LDA run on RuCo4Ni (Amm2), (010) surface, 7.5 Å film finished: N(E) within ~0.2 eV of EF = 1.561 states/eV per atom, spin polarization P close to the Fermi level = -33.89 %, largest on-site spin moment = 1.884 μ_B